First-principles data

Al13 In6 Mn3 O36 Sc2 (space group Cm) by r2SCAN meta-GGA -> shear modulus 93 GPa, E 242 GPa
ordered ZnSe0.5S0.5 (space group Pna21) by r²SCAN+rVV10 -> shear modulus 32 GPa, E 84 GPa
Co3 O7 Pd2 (space group P3) by r2SCAN meta-GGA -> shear modulus 97 GPa, E 254 GPa
α-aluminium trifluoride (space group R-3c) by r2SCAN meta-GGA -> shear modulus 70 GPa, E 140 GPa
Mo2AlC MAX phase by r2SCAN meta-GGA -> shear modulus 128 GPa, E 319 GPa
Bi2CdO6 (space group Pnnm) by r2SCAN meta-GGA -> shear modulus 54 GPa, E 141 GPa
gallium sesquioxide (Ga2O3) (space group Cc) by r2SCAN meta-GGA -> shear modulus 30 GPa, E 79 GPa [observed: Ga2O3 (β, C2/m): shear modulus = 88 GPa (single crystal), Young's modulus = 228 GPa (298 K, Voigt average of measured single-crystal stiffnesses)]
Al1 Li1 O4 Ti1 (space group Imma) by r2SCAN meta-GGA -> shear modulus 93 GPa, E 231 GPa